Simulation summary

With r²SCAN, we obtain for ScCsF₄ (space group Pmmn, orthorhombic) a V/N of 17.8 Å^3/atom. With r²SCAN, we obtain for OsW₃Hf₂ (space group R3̄m, rhombohedral) a V/N of 17.8 Å^3/atom.